Calculated properties

| crystal | case | method | remark | result |
|---|---|---|---|---|
| reaction tmm* + O* → CH2C(CH)CH2* + OH* on Ru(10-15) | tmm: trimethylenemethane | rev-vdW-DF2 | this method missed its lab check | ΔE‡ from the separately adsorbed reactants 1.63 eV |
| Al(N(CH₃)₂)2* + ScI₃* → Al(N(CH₃)₂)2I* + ScI₂* on the Al/Sc-terminated Al₃Sc(111) surface | - | optB88-vdW//rev-vdW-DF2 | the same calculation in rev-vdW-DF2 missed its lab check | ΔE‡ from the separately adsorbed reactants 0.92 eV |
| surface step W(OH)Cl₄* + H* → WCl₄* + H₂O* on the (110) face of tungsten | - | RPBE//rev-vdW-DF2 | only an estimate, as no saddle converged | ΔE‡ from the separately adsorbed reactants 1.49 eV |
| MoI₄* + SiCl₃* -> MoI₃* + SiCl₃I* on Si-terminated tetragonal MoSi₂ (112) | - | rev-vdW-DF2 | this method missed its lab check; the surface itself rearranges; only an estimate, as no saddle converged | ΔE‡ from the separately adsorbed reactants 1.15 eV |
| the reaction BH3* + Br* → BH2* + HBr* on Mo(110) precovered with 6.2 Br per nm² | 1.12 nm² cell | RPBE//rev-vdW-DF2 | the barrier may be too high, as the path starts above the reactants' lowest state | ΔE‡ from the separately adsorbed reactants 2.51 eV; activation energy of the reverse reaction from the separately adsorbed products 0.71 eV |
| surface step CH₃C(O)NCH* + O* → CH₃C(O)NC* + OH* on the (111) face of rhodium | - | RPBE//rev-vdW-DF2 | - | ΔE‡ from the separately adsorbed reactants 1.52 eV |
| the reaction cyclo[CCCHCHCHCH]* + O* → cyclo[CCCCHCHCH]* + OH* on Ir(211) | - | rev-vdW-DF2 | this method missed its lab check; the barrier may be too low, as DFT didn't follow the whole path | ΔE‡ from the separately adsorbed reactants 1.79 eV |
| conversion of adsorbed NH₃ and adsorbed chlorine into adsorbed NH₂ and adsorbed HCl on Al/Rh-terminated RhAl(110) | - | optB88-vdW//rev-vdW-DF2 | the same calculation in rev-vdW-DF2 missed its lab check; only an estimate, as no saddle converged | ΔE‡ from the separately adsorbed reactants 1.47 eV |
| the reaction CH* + O* → OH* + C* on Cu(111) | - | r²SCAN+rVV10//rev-vdW-DF2 | the same calculation in rev-vdW-DF2 missed its lab check | ΔE‡ from the separately adsorbed reactants 1.81 eV |
| reaction Mo(N(CH3)2)2* + H* → Mo(N(CH3)2)* + HN(CH3)2* on Si-terminated Mo5Si3(110) | - | rev-vdW-DF2 | this method missed its lab check; the saddle is only one stage's, and another may be higher; DFT didn't follow the whole path | ΔE‡ from the separately adsorbed reactants 1.07 eV |
| MoBr₄ + SiH₃ → MoBr₃ + SiH₃Br reaction with all species adsorbed on Si-terminated Mo₃Si(110) | - | rev-vdW-DF2 | this method missed its lab check; only an estimate, as no saddle converged | ΔE‡ from the separately adsorbed reactants 0.96 eV |
| AlH(CH₃)₂F + TaF₄ → Ta(CH₃)F₄ + AlH(CH₃)F reaction with all species adsorbed on Al-terminated Al₃Ta(110) | - | RPBE//rev-vdW-DF2 | - | ΔE‡ from the separately adsorbed reactants 1.96 eV |